Computed values

r²SCAN+rVV10 run on La4FeCl5 (space group C2/m) finished: number of electrons in occupied 3p states per Cl atom = 5.3, occupied Cl 3p band center relative to the Fermi level = -6.30 eV
r2SCAN run on CrNa2NpSe4 (space group P2/m) finished: D(E_F) with spin-orbit interaction = 0.25 per eV per atom
HSE06 run on K2Re3S6 (space group C2/c) finished: theoretical minimum vertical gap between the valence and conduction bands = 2.28 eV, theoretical band gap in the presence of spin-orbit coupling = 2.22 eV, theoretical lowest direct bandgap including spin-orbit interaction = 2.22 eV
r2SCAN run on ordered LaSn0.5Si0.5 (space group Amm2) finished: plasma energy = 2.65 eV, square root of the mean-square Fermi velocity = 3.30 ×10⁵ m/s, ρλ = 24.8 ×10⁻¹⁶ Ω m², minimum unscreened plasma frequency = 2.22 eV, ħω_p (max) = 2.89 eV, best-axis ρλ = 21.5 ×10⁻¹⁶ Ω m²
r2SCAN run on As2CaCuNi (space group I-4m2) finished: width of the hyperbolic frequency range = 0.00 eV, average imaginary part of the interband relative permittivity (800–2500 nm) = 23
r2SCAN run on La7Pt2S2 (space group Imm2) finished: average partial charge on lanthanum by Bader partitioning = 1.06 e, average partial charge on platinum by Bader partitioning = -2.18 e, average partial charge on sulfur by Bader partitioning = -1.54 e
r²SCAN with spin–orbit coupling run on Ge2O7Rb2Sn2 (space group P-3m1) finished: energy separation of the spin-split valence bands = 0.00 meV, valence-band spin-splitting coefficient α = 0.00 eV Å, magnitude of the conduction-band spin splitting = 0.00 meV, conduction-band spin-splitting coefficient α = 0.00 eV Å
r2SCAN run on CaIn5 (space group Cmmm) finished: single-crystal elastic constant C11 = 49.7 GPa, single-crystal elastic constant C12 = 33.3 GPa, single-crystal elastic constant C13 = 40.8 GPa, single-crystal elastic constant C22 = 62.7 GPa, single-crystal elastic constant C23 = 34.5 GPa, single-crystal elastic constant C33 = 47.7 GPa
r2SCAN run on ZrCo5Ga7 (space group Imm2) finished: volume dependence of the magnetic moment, ∂ln m/∂ln V = 1.54, B = 141 GPa
r²SCAN+rVV10 run on GeSe3Sr (space group C2/m) finished: formation enthalpy = -1.09 eV per atom
r²SCAN+rVV10 run on C6H4Cu2N4S2 (space group P21/c) finished: electron m* at 2° relative to the a axis = 2.0 m_e, effective mass of electrons along the crystallographic b axis = 18 m_e, electron effective mass m_e* at 2° from the (001) normal = 38 m_e
r²SCAN with spin–orbit coupling run on Fe15GaGe4 (space group P4/mmm) finished: magnetocrystalline anisotropy constant = 0.090 MJ/m³, magneto-crystalline anisotropy energy E_MCA = 0.0092 meV per magnetic atom, anisotropy field B_a = 0.12 T, dimensionless magnetic hardness (κ) = 0.18, upper bound on (BH)_max = 168 kJ/m³, spin magnetisation = 1.83 T
r²SCAN+rVV10 run on C12H10Cl2CuN2O5 (space group P-1) finished: Bader volume averaged over N sites = 12.7 Å³, Bader volume averaged over H sites = 4.0 Å³, Bader volume averaged over Cu sites = 11.5 Å³, Bader volume averaged over C sites = 8.8 Å³, Bader volume averaged over O sites = 17.1 Å³, Bader volume averaged over Cl sites = 29.1 Å³
r²SCAN+U run on Fe2Ti2O7 (space group C2/m) finished: electron effective mass = 12.00 m_e
HSE06 run on Li5O5Pu (space group C2/m) finished: theoretical E_gap = 3.08 eV
HSE06 run on LaO12Tc3 (space group R3c) finished: theoretical E_gap = 4.89 eV
r²SCAN+rVV10 run on AuF12Sb2 (space group P-1) finished: Pugh's ratio B/G = 2.22, longitudinal wave velocity = 2.51 km/s, transverse wave speed c_T = 1.33 km/s, average sound velocity = 1.49 km/s, Debye temperature (Θ_D) = 184 K, minimum lattice contribution to the thermal conductivity = 0.50 W/(m K)
r2SCAN run on KNa3RuO5 (space group C2/m) finished: max. atomic-sphere spin moment m_s = 0.86 Bohr magnetons
r²SCAN with spin–orbit coupling run on GeO5Sn3 (space group P21) finished: energy separation of the spin-split valence bands = 0.00 meV, valence-band spin-splitting coefficient α = 0.07 eV Å, magnitude of the conduction-band spin splitting = 20 meV
r2SCAN run on Gd5Lu3O12 (space group I212121) finished: number of electrons in occupied 4f states per Lu atom = 14, mean energy of the filled lutetium 4f states measured from the valence band edge = -1.68 eV, number of electrons in occupied 2p states per O atom = 4.9, mean energy of the filled oxygen 2p states measured from the valence band edge = -1.78 eV
r2SCAN run on AlLa2Pd6 (space group R-3m) finished: number of electrons in occupied 3p states per Al atom = 2.1, occupied Al 3p band center relative to the Fermi level = -3.06 eV
r²SCAN+rVV10 run on C19H13Br2N3O2 (space group C2/c) finished: number of electrons in occupied 2p states per N atom = 3.6, mean energy of the filled nitrogen 2p states measured from the valence band edge = -5.45 eV, number of electrons in occupied 4p states per Br atom = 5.1, mean energy of the filled bromine 4p states measured from the valence band edge = -2.53 eV
r²SCAN+rVV10 run on As2GeSe4 (space group R-3m) finished: number of electrons in occupied 4p states per Se atom = 4.3, mean energy of the filled selenium 4p states measured from the valence band edge = -3.22 eV
r2SCAN run on KPRh2Sb (space group I4mm) finished: imaginary part of the interband dielectric function at 0.5 eV = 6.9, imaginary part of the interband dielectric function at 0.75 eV = 9.1, imaginary part of the interband dielectric function at 1 eV = 8.4, imaginary part of the interband dielectric function at 1.25 eV = 8.4, imaginary part of the interband dielectric function at 1.5 eV = 6.8, imaginary part of the interband dielectric function at 2 eV = 8.1
r2SCAN run on YGe3 (space group Cmcm) finished: first-neighbor distance r(Ge–Ge) = 2.47 Å, shortest Y–Ge distance = 2.97 Å
r2SCAN run on Ca2GaMg3 (space group R-3m) finished: Bader volume averaged over Ca sites = 17.2 Å³, Bader volume averaged over Mg sites = 19.5 Å³, Bader volume averaged over Ga sites = 47.0 Å³
r2SCAN run on Ir2O6Sr (space group P-31m) finished: single-crystal elastic constant C11 = 213 GPa, single-crystal elastic constant C12 = 123 GPa, single-crystal elastic constant C13 = 68.8 GPa, single-crystal elastic constant C33 = 103 GPa, single-crystal elastic constant C44 = 41.4 GPa, single-crystal elastic constant C15 = 12.7 GPa
r²SCAN+U run on Sr7CaMn3Ti5O24 (space group Cm) finished: E above hull = 18 meV per atom, density ρ = 5.20 g/cc
r2SCAN run on Sn2Sr3 (space group P43212) finished: m_h (∥ ab) = 1.1 m_e, hole eff. mass (c direction) = 1.5 m_e
r²SCAN+rVV10 run on AgN2O6 (space group C2/c) finished: compression modulus = 26 GPa
r2SCAN run on IrZnZr2 (space group Amm2) finished: reflectivity at 450 nm = 49 %, reflectivity at 550 nm = 55 %, reflectivity at 633 nm = 59 %, reflectivity at 650 nm = 60 %
r2SCAN run on MgIrPt2 (space group Cmmm) finished: plasma energy = 7.00 eV, square root of the mean-square Fermi velocity = 6.48 ×10⁵ m/s, ρλ = 6.86 ×10⁻¹⁶ Ω m², minimum unscreened plasma frequency = 6.05 eV, ħω_p (max) = 7.96 eV, best-axis ρλ = 5.60 ×10⁻¹⁶ Ω m²